formula	space group	functional	result
AgBeAsO$_{4}$	I-4, no. 82	r2SCAN	electric field gradient V$_{zz}$ at As 0.42 ×10²¹ V/m²; (V$_{xx}$ − V$_{yy}$)/V$_{zz}$ at the As site 0.00; unsigned quadrupole coupling constant (QCC) of As 3.13 MHz; maximum arsenic nuclear quadrupole resonance (NQR) frequency 1.57 MHz; electric field gradient V$_{zz}$ at O 12.9 ×10²¹ V/m²; (V$_{xx}$ − V$_{yy}$)/V$_{zz}$ at the O site 0.24
LaRh$_{2}$Al$_{3}$	P6/mmm, no. 191	r2SCAN	electric field gradient V$_{zz}$ at Al -2.95 ×10²¹ V/m²; (V$_{xx}$ − V$_{yy}$)/V$_{zz}$ at the Al site 0.87; unsigned quadrupole coupling constant (QCC) of Al 10.5 MHz; maximum aluminum nuclear quadrupole resonance (NQR) frequency 2.83 MHz
potassium heptafluorotantalate	Pnma, no. 62	r2SCAN	electric field gradient V$_{zz}$ at Ta 18.4 ×10²¹ V/m²; (V$_{xx}$ − V$_{yy}$)/V$_{zz}$ at the Ta site 0.30; unsigned quadrupole coupling constant (QCC) of Ta 1412 MHz; maximum tantalum nuclear quadrupole resonance (NQR) frequency 300 MHz
Y3FeSn3	C2/m	r2SCAN	electric field gradient V$_{zz}$ at Fe 2.70 ×10²¹ V/m²; (V$_{xx}$ − V$_{yy}$)/V$_{zz}$ at the Fe site 0.92
MnIrGa	Pnma, no. 62	r2SCAN	electric field gradient V$_{zz}$ at Mn 1.79 ×10²¹ V/m²; (V$_{xx}$ − V$_{yy}$)/V$_{zz}$ at the Mn site 0.45; unsigned quadrupole coupling constant (QCC) of Mn 14.3 MHz; maximum manganese nuclear quadrupole resonance (NQR) frequency 4.13 MHz; electric field gradient V$_{zz}$ at Ga 4.82 ×10²¹ V/m²; (V$_{xx}$ − V$_{yy}$)/V$_{zz}$ at the Ga site 0.00
Ra2CaTe3	P-3m1	r2SCAN+rVV10	electric field gradient V$_{zz}$ at Ra -5.11 ×10²¹ V/m²; (V$_{xx}$ − V$_{yy}$)/V$_{zz}$ at the Ra site 0.00; electric field gradient V$_{zz}$ at Ca 0.66 ×10²¹ V/m²; (V$_{xx}$ − V$_{yy}$)/V$_{zz}$ at the Ca site 0.00; unsigned quadrupole coupling constant (QCC) of Ca 0.648 MHz; maximum calcium nuclear quadrupole resonance (NQR) frequency 0.139 MHz
YAuSnTe3	Pnma	r2SCAN+rVV10	electric field gradient V$_{zz}$ at Y 2.38 ×10²¹ V/m²; (V$_{xx}$ − V$_{yy}$)/V$_{zz}$ at the Y site 0.33; electric field gradient V$_{zz}$ at Sn -4.88 ×10²¹ V/m²; (V$_{xx}$ − V$_{yy}$)/V$_{zz}$ at the Sn site 0.80
PbBiF7	P21	r2SCAN	electric field gradient V$_{zz}$ at Pb 5.44 ×10²¹ V/m²; (V$_{xx}$ − V$_{yy}$)/V$_{zz}$ at the Pb site 0.46; electric field gradient V$_{zz}$ at Bi 10.5 ×10²¹ V/m²; (V$_{xx}$ − V$_{yy}$)/V$_{zz}$ at the Bi site 0.69; unsigned quadrupole coupling constant (QCC) of Bi 107 MHz; maximum bismuth nuclear quadrupole resonance (NQR) frequency 17.2 MHz
Sr$_{3}$Ce$_{2}$HfAs$_{6}$	C2/m, no. 12	r2SCAN+rVV10	electric field gradient V$_{zz}$ at Hf 0.48 ×10²¹ V/m²; (V$_{xx}$ − V$_{yy}$)/V$_{zz}$ at the Hf site 0.19; unsigned quadrupole coupling constant (QCC) of Hf 39.3 MHz; maximum hafnium nuclear quadrupole resonance (NQR) frequency 8.39 MHz
La$_{8}$ZnAl$_{2}$	Immm, no. 71	r2SCAN	electric field gradient V$_{zz}$ at Zn -1.29 ×10²¹ V/m²; (V$_{xx}$ − V$_{yy}$)/V$_{zz}$ at the Zn site 0.62; unsigned quadrupole coupling constant (QCC) of Zn 3.80 MHz; maximum zinc nuclear quadrupole resonance (NQR) frequency 1.07 MHz; electric field gradient V$_{zz}$ at Al 1.22 ×10²¹ V/m²; (V$_{xx}$ − V$_{yy}$)/V$_{zz}$ at the Al site 0.13
strontium manganese pyrophosphate	P2$_{1}$/c, no. 14	r2SCAN+U	electric field gradient V$_{zz}$ at Sr 2.34 ×10²¹ V/m²; (V$_{xx}$ − V$_{yy}$)/V$_{zz}$ at the Sr site 0.45; unsigned quadrupole coupling constant (QCC) of Sr 17.3 MHz; maximum strontium nuclear quadrupole resonance (NQR) frequency 2.83 MHz; electric field gradient V$_{zz}$ at Mn 6.36 ×10²¹ V/m²; (V$_{xx}$ − V$_{yy}$)/V$_{zz}$ at the Mn site 0.35
HfZrTiNi$_{3}$PdAs$_{4}$	Pm, no. 6	r2SCAN	electric field gradient V$_{zz}$ at Hf -8.70 ×10²¹ V/m²; (V$_{xx}$ − V$_{yy}$)/V$_{zz}$ at the Hf site 0.01; unsigned quadrupole coupling constant (QCC) of Hf 709 MHz; maximum hafnium nuclear quadrupole resonance (NQR) frequency 152 MHz; electric field gradient V$_{zz}$ at Zr -4.24 ×10²¹ V/m²; (V$_{xx}$ − V$_{yy}$)/V$_{zz}$ at the Zr site 0.24